Simulation summary

Calculations on Au4 Sc1 Zr3 in I4mm with OFR2 yield a density of states within about 0.2 eV of the Fermi energy of 0.607 states/eV per atom.
Calculations on Hg1 Pb4 S2 Se3 in R3m with vdW-DF2 yield a ΔHf of -0.42 eV atom⁻¹.
Calculations on ZrTeSe2S2 in P-1 with rVV10 yield a harmonic average of the effective mass of holes over crystal directions of 0.171 m0, an arithmetic mean of the Voigt and Reuss shear moduli of 21.01 GPa, an E_VRH of 52.31 GPa and a Poisson's ratio from the Hill-averaged bulk and shear moduli of 0.245.
Calculations on Pd5 Se2 Sn1 in I4/mmm (+3% isotropic strain within the (001) plane) with rev-vdW-DF2 yield a calculated bandgap energy of 0.00 eV.